1. low-density amorphous structure of InGaZnO4 at 4.75 grams per cubic centimetre, In atom (bonded to 4 O; 3.98 Å from the defect) at interstitial H (charge +1; as a hydroxyl; nearest metals Zn at 2.4 Å, Ga at 2.5 Å, Zn at 2.7 Å, Zn at 3.3 Å and Zn at 3.3 Å): LAK on r²SCAN geometries (remark: such values missed their lab check, which had only other elements; a learned potential made the glass; includes a lasting rearrangement of the glass) quadrupole coupling C_Q of ¹¹⁵In -90 MHz